r2SCAN+rVV10 predicts that an O atom (in a molecule with no bond to the surface; bonded to C; accepting an H bond from O) of intact adsorbed HCOOH on α-cristobalite SiO2(101) with OSiMe3 and OH coverages of 2.4 and 2.4 nm⁻² (at a coverage of 0.61/nm²) (remark: one of several forms of this termination; at best metastable, as a reacted form is lower) has an internuclear distance of the oxygen-carbon bond of 1.21 Å, a H···A contact length of the accepted hydrogen bond (D = O) of 1.70 Å and a height above the topmost non-hydrogen atom of the adsorbate-free surface of -1.9 Å.
r2SCAN+rVV10 gives an O atom (bonded to C, and to Hf of the surface) of intact adsorbed HCOOH on clean m-HfO2(-111) (at a coverage of 0.76/nm²) (remark: at best metastable, as a reacted form is lower) an internuclear distance of the oxygen-carbon bond of 1.32 Å, a bond length between adsorbate O and surface Hf of 2.11 Å and a height above the topmost non-hydrogen atom of the adsorbate-free surface of 0.6 Å.
r2SCAN+rVV10 predicts that an O atom (bonded to C, and to Ru of the surface; one of 2 alike) of intact adsorbed CoCp(CO)2 on clean Ru(0001) surface (at a coverage of 0.99/nm²) (remark: at best metastable, as a reacted form is lower) has an internuclear distance of the oxygen-carbon bond of 1.25 Å, a bond length between adsorbate O and surface Ru of 2.16 Å and a height above the topmost non-hydrogen atom of the adsorbate-free surface of 2.1 Å.
r2SCAN+rVV10 predicts that an O atom (in C5O5W; bonded to C; one of 2 alike) of the adsorbed product of the step W(CO)6 → W(CO)5* + CO* on clean Mo(110) surface (at a coverage of 0.89/nm²) (remark: the product may have lower forms) has an internuclear distance of the oxygen-carbon bond of 1.14 Å and a height above the topmost non-hydrogen atom of the adsorbate-free surface of 3.9 Å.
r2SCAN+rVV10 gives an O atom (in CO; bonded to C) of reacted Mo(CO)6 (split into C5MoO5 (on W) and CO (on W)) on clean W(110) surface (at a coverage of 0.88/nm²) (remark: other products may be lower) an internuclear distance of the oxygen-carbon bond of 1.18 Å and a height above the topmost non-hydrogen atom of the adsorbate-free surface of 2.8 Å.